Calculated properties

1. intermetallic Ti4Cu3Hg (I4/mmm): BEEF-vdW D(E) averaged from about 0.2 eV below to about 0.2 eV above EF 1.257 states/eV per atom
2. Sc2InGaN4 (scandium indium gallium nitride) (P3m1): r2SCAN lattice parameter a 3.464 Å, lattice constant c 10.77 Å, D_calc 4.903 g/cc, mean nearest-neighbour distance 2.055 Å, minimum first-shell distance around In 2.131 Å, maximum first-shell bond length around indium 2.211 Å